{"compound": "clean Cu(100)", "system": "reaction N2H4 → NH2* + NH2* (dissociative adsorption), 1.01 nm² slab cell", "method": "transition-state theory on rev-vdW-DF2//r2SCAN+rVV10", "remark": "r2SCAN+rVV10 missed its lab check on barriers", "log10 of the rate of crossing the barrier in s⁻¹ (from the gas at 1 Torr, per free site, 200 °C)": 4.7, "log10 of the rate of crossing the barrier in s⁻¹ (from the gas at 1 Torr, per free site, 300 °C)": 4.4, "log10 of the rate of crossing the barrier in s⁻¹ (from the gas at 1 Torr, per free site, 400 °C)": 4.2, "log10 of the rate constant of crossing the barrier in s⁻¹ (from the adsorbed state, 100 °C)": 4.6, "log10 of the rate constant of crossing the barrier in s⁻¹ (from the adsorbed state, 200 °C)": 6.6, "log10 of the rate constant of crossing the barrier in s⁻¹ (from the adsorbed state, 300 °C)": 7.9}
{"compound": "Al2Sc", "space_group": "Fd-3m", "system": "free-standing 1.16 nm thick (110) film, 9 atomic layers, both faces Al-terminated, 300 K, current along [001]", "method": "RPBE on rescaled r2SCAN geometries", "remark": "not checked against measurements", "ballistic conductance per width [G₀/nm]": 5.47, "ballistic conductance per cross-sectional area [×10¹⁵ S/m²]": 0.362, "ratio to the bulk's ballistic conductance per area": 0.692, "ratio to the bulk's conductivity (at the same constant relaxation time)": 0.430}
{"compound": "the aqueous oxidation of the Ga-N bond of Ga(OH)2(H2O)-NH2 (a cluster model of GaN) by H2O2", "system": "3 further explicit waters, etchant at 1 mol/L, multistep oxidation", "method": "ωB97M-V/SMD//B3LYP-D4", "remark": "this method missed its lab check; includes the metal's uptake of water; the metal may hold too few waters", "electronic energy of the first transition state relative to the separated reactants (Ga-O forms and 2 H transfers) [kJ/mol]": 4.6}
{"compound": "CH2CO/Rh(100)", "method": "rev-vdW-DF2", "zero-point energy change on adsorption [eV]": 0.08, "net Bader charge on the adsorbate [e]": -0.55, "work function change on adsorption (one adsorbate per 1.16 nm²) [eV]": -0.18, "highest harmonic wavenumber of the adsorbate [cm-1]": 3109}
{"compound": "CH3CH2OH adsorbed on the (0001) surface of ruthenium precovered with 1.3 dmbd per nm²", "system": "1.59 nm² cell, dmbd: 2,3-dimethylbutadiene", "method": "rev-vdW-DF2", "remark": "this method missed its lab check on clean surfaces; the clean surface's cell may differ in width", "change in adsorption energy from the clean surface (positive if weaker) [eV]": 0.09}
{"compound": "6-layer stack of BN in Ab Ca Ab Bc Ca Ab stacking", "system": "atomic planes listed from the bottom, A/B/C for anions and a/b/c for cations", "method": "optB86b-vdW", "remark": "not checked against measurements", "lattice constant (fixed at the lone layer's) [Å]": 2.510, "electrostatic potential step (vacuum above minus below) [mV]": 438.2, "out-of-plane 2D polarization (positive upward) [pC/m]": 3.88}
{"compound": "Ta", "space_group": "Im-3m, cubic", "system": "Ir_Ta at the 71° mixed 1/2⟨111⟩ dislocation, Burgers vector b = 1/2⟨111⟩, ξ = ⟨111⟩, glide on (110), linear defect density of 1 per 8.5 Å", "method": "DFT-PBEsol", "remark": "the same calculation in r2SCAN missed its lab check", "binding energy to the dislocation (positive if they attract) [eV]": 0.24}
{"compound": "gaseous RhCl(NH2)", "system": "name: amidochlororhodium", "method": "G0W0@ωB97X-D3(BJ)//ωB97X-D3(BJ)", "remark": "not checked against measurements; a ground state's spin is unsure", "binding energy of occupied level 7 (counted from the highest, with levels of like energy grouped) [eV]": 11.2, "binding energy of occupied level 8 (counted from the highest, with levels of like energy grouped) [eV]": 11.4, "binding energy of occupied level 9 (counted from the highest, with levels of like energy grouped) [eV]": 11.5, "binding energy of occupied level 10 (counted from the highest, with levels of like energy grouped) [eV]": 11.6, "binding energy of occupied level 11 (counted from the highest, with levels of like energy grouped) [eV]": 11.8, "binding energy of occupied level 12 (counted from the highest, with levels of like energy grouped) [eV]": 12.5}
{"compound": "La3Rh4Ge4", "space_group": "Immm", "system": "r2SCAN structure, axes a < b < c", "method": "DFT-r2SCAN", "product ρλ of resistivity and mean free path (constant mean free path, along a) [×10⁻¹⁶ Ω m²]": 16.7, "product ρλ of resistivity and mean free path (constant mean free path, along b) [×10⁻¹⁶ Ω m²]": 20.5, "product ρλ of resistivity and mean free path (constant mean free path, along c) [×10⁻¹⁶ Ω m²]": 49.2, "product ρλ of resistivity and mean free path (constant mean free path, from the conductivity's mean over directions) [×10⁻¹⁶ Ω m²]": 23.2}
{"compound": "gaseous Ir(CO)(N2)", "system": "name: carbonyl(dinitrogen)iridium", "method": "binary-encounter-Bethe (BEB) theory on G0W0 levels//ωB97X-D3(BJ)", "remark": "not checked against measurements", "total electron-impact ionization cross section at 8 eV [Å²]": 0.00505, "total electron-impact ionization cross section at 10 eV [Å²]": 0.648, "total electron-impact ionization cross section at 12 eV [Å²]": 1.82, "total electron-impact ionization cross section at 15 eV [Å²]": 3.35, "total electron-impact ionization cross section at 20 eV [Å²]": 5.87, "total electron-impact ionization cross section at 30 eV [Å²]": 9.65}
{"compound": "amorphous In-Ga-O with In:Ga = 2:1", "system": "O atom (bonded to 1 In and 2 Ga; 2.75 Å from the defect) at an O vacancy (charge 0; the missing O was bonded to 1 In and 2 Ga; nearest metals In at 1.5 Å, Ga at 1.9 Å, In at 3.2 Å, Ga at 3.2 Å and Ga at 3.4 Å)", "method": "HSE06 on r2SCAN geometries", "remark": "such values missed their lab check; a learned potential made the glass; includes a lasting rearrangement of the glass; the sign means little, as η is near 1", "quadrupole coupling C_Q of ¹⁷O [MHz]": -4.59}
{"compound": "ferroelectric LiTaO3", "space_group": "R3c, rhombohedral", "system": "Co incorporated on the Li sublattice", "method": "DFT-r2SCAN", "local moment on the Co atom (charge +5, in its PAW sphere) [μB]": 1.26, "local moment on the Co atom (charge +4, in its PAW sphere) [μB]": 1.18, "local moment on the Co atom (charge +3, in its PAW sphere) [μB]": 0.86, "local moment on the Co atom (charge +1, in its PAW sphere) [μB]": 2.66, "local moment on the Co atom (charge 0, in its PAW sphere) [μB]": 2.03}
{"compound": "cubic In2O3", "system": "C interstitial, in the q = +4 charge state", "method": "HSE06 (partly with r2SCAN force constants) + T-matrix", "remark": "not checked against measurements; the defect's scattering is probably a little low; a charged defect's resonance can depend on the cell's size", "lowest resonant phonon-scattering frequency (sharp or broad, from the scattering phase shifts) [THz]": 2.0}
{"compound": "bare zinc-blende ZnS(110)", "system": "O atom (bonded to S and Zn of the surface; O-surface S 1.65 Å, O-surface Zn 1.99 Å) of reacted O3 (split into 3 × O (on S and Zn)), coverage 0.82 per nm²", "method": "PBEsol ΔSCF on r2SCAN+rVV10 geometries", "remark": "not checked against measurements; other products may be lower", "core-level O 1s binding-energy shift (relative to O bonded to O in gaseous O3) [eV]": -5.19}
{"compound": "reaction in water in which H2O2, acting with the F⁻ anion, oxidizes the Si–Ge bond of SiH3-GeH3 (a molecular model of SiGe)", "system": "1 mol dm⁻³ preassociated etchant, 3 further water molecules treated explicitly, oxidation in more than one elementary step", "method": "PBE0-D3(BJ)/SMD//B3LYP-D4", "remark": "this method missed its lab check; ωB97M-V's barriers for Ge and SiGe are far above those from measured etch rates", "Gibbs energy barrier at 25 °C (largest rise from the reactants or any minimum reached first) [kJ/mol]": 91.0, "log10 of the Eyring rate per bond in s⁻¹ (25 °C, 1 mol/L of preassociated etchant)": -3.2}
{"compound": "ferroelectric orthorhombic HfO2", "system": "pair made of Si incorporated on the Hf sublattice and Si incorporated on the Hf sublattice, charge -1, spin 1/2, about C1 symmetry, nucleus: O with 3 Hf at 2.07 to 2.12 Å, 2.85 Å from the atom with the most spin", "method": "PBEsol on HSE06 geometries", "remark": "this charge is never the stable one; the electron may be partly the host's own", "isotropic ¹⁷O hyperfine coupling a [MHz]": -43.5, "axial ¹⁷O hyperfine coupling b (A∥ = a + 2b) [MHz]": -6.70, "quadrupole coupling eQVzz/h of ¹⁷O [MHz]": 1.50, "net spin on the atom (in its Voronoi cell) [electrons]": 0.071}
{"compound": "amorphous In-Zn-O with In:Zn = 1:5", "system": "O atom (neighbours Zn at 1.96 Å (which has 5 O), Zn at 1.99 Å (4 O), Zn at 2.01 Å (4 O), In at 2.08 Å (4 O); 2.57 Å from the defect) at an O vacancy holding one H (charge -1; as H on metal; the missing O was bonded to 2 In and 1 Zn; nearest metals In at 1.7 Å, Zn at 1.8 Å, In at 2.6 Å, Zn at 2.8 Å and In at 3.0 Å)", "method": "r2SCAN ΔSCF", "remark": "not checked against measurements; a learned potential made the glass; it may ionize in a larger cell; metals trap two of the electrons, and in HSE06 such forms are almost never as stable as charge +1; without the cell's charged background, about 0.2 eV higher per unit of positive charge", "core-level O 1s binding-energy shift (relative to its element's mean in the defect-free film) [eV]": -0.36}
{"compound": "OsAl", "space_group": "Pm-3m", "system": "Mo on Os's site, rich limits set by the pure elements or spontaneous vacancies, ignoring other compounds", "method": "optB86b-vdW on r2SCAN geometries", "remark": "not checked against measurements", "solution energy (Os-rich, Mo from bulk Mo) [eV]": 0.81, "solution energy (Al-rich, Mo from bulk Mo) [eV]": 0.08}
{"compound": "Ta(NMe2)5 adsorbed on fluorinated wurtzite ZnO(10-10), with 11.9 F per nm²", "system": "molecularly adsorbed at 0.50 per nm²", "method": "r2SCAN+rVV10", "remark": "the gap nearly closes, so it's sensitive to the cell and method; the surface is metastable, as it has a lower form; a bond of the surface opens", "shortest bond from adsorbate Ta to surface F [Å]": 2.29, "shortest bond from adsorbate N to surface Zn [Å]": 1.95, "largest change in Ta-N bond length on adsorption [Å]": 0.290, "largest change in C-N bond length on adsorption [Å]": 0.035, "largest change in C-H bond length on adsorption [Å]": -0.016}
{"compound": "non-crystalline SiOₓ of composition x = 1.75 (Si40O70 cell)", "system": "reaction Si-O + HCl → Si-Cl + H-O of one molecule with one Si-O bond, one site chosen for a low TS energy: bond length 1.65 Å, Si under attack bound to 3 O and 1 Si, departing O bound to 2 Si, ∠Si–O–Si = 146°", "method": "r2SCAN+rVV10", "remark": "the glass is a bond-switching model; rough, as the saddle's unstable mode wasn't resolved", "zero-point correction to the transition-state energy (relative to the free gas and the empty glass) [eV]": 0.05}
{"compound": "amorphous In-Zn-O with In:Zn = 1:3", "system": "Zn atom (bonded to 4 O; 3.74 Å from the defect) at an O vacancy with one H 3.0 Å away (charge -1; as H on metal; the missing O was bonded to 1 In and 3 Zn; the metals nearest to the vacant site are Zn at 1.4 Å, Zn at 1.5 Å, In at 2.1 Å, Zn at 2.5 Å and Zn at 3.2 Å)", "method": "DFT-r2SCAN", "remark": "such values missed their lab check; a learned potential made the glass; it may ionize in a larger cell; metals trap two of the electrons, and in HSE06 such forms are almost never as stable as charge +1", "quadrupole coupling C_Q of ⁶⁷Zn [MHz]": -19.2, "field-gradient asymmetry η": 0.69}
{"compound": "amorphous Ga-Zn-O with Ga:Zn = 5:1", "system": "Zn atom (with a share of the trapped electrons; neighbours O at 1.91, 1.99 and 2.16 Å; nearest metal Ga at 2.34 Å; 2.56 Å from the defect) at interstitial H (charge -1; as a hydroxyl; nearest metals Zn at 2.5 Å, Ga at 2.5 Å, Zn at 2.6 Å, Ga at 2.8 Å and Ga at 3.0 Å)", "method": "DFT-r2SCAN", "remark": "a learned potential made the glass; metals trap two of the electrons", "gain of s electrons in the atom's sphere (relative to the same atom without the defect)": 0.11}
{"compound": "amorphous Ga-Zn-O with Ga:Zn = 1:1", "system": "Ga atom (bonded to 4 O; 3.19 Å from the defect) at interstitial H (charge -1; as H on metal; nearest metals Zn at 1.7 Å, Ga at 1.8 Å, Zn at 3.1 Å, Zn at 3.2 Å and Ga at 3.2 Å)", "method": "DFT-r2SCAN", "remark": "not checked against measurements; a learned potential made the glass; usually not the lowest form at this charge; without the cell's charged background, about 0.2 eV higher per unit of positive charge; with the core hole its sign may differ", "initial-state Ga 1s binding-energy shift (relative to its element's mean in the defect-free film) [eV]": -0.25, "initial-state Ga 1s binding-energy shift (relative to the same atom without the defect) [eV]": -0.22}
{"compound": "cubic diamond (C)", "system": "Mg-vacancy complex, charge -1, spin 3/2, about C2h symmetry, nucleus: C with 4 C at 1.53 to 1.55 Å, 2.41 Å from the atom with the most spin, mean of 4 alike, the higher in isotropic coupling's size of 2 such", "method": "DFT-HSE06", "remark": "the ground state is unsure", "principal ¹³C hyperfine value (smallest in size) [MHz]": 5.73, "principal ¹³C hyperfine value (middle in size) [MHz]": 5.81, "principal ¹³C hyperfine value (largest in size) [MHz]": 9.33, "core-polarization part of the isotropic ¹³C hyperfine coupling [MHz]": -1.12}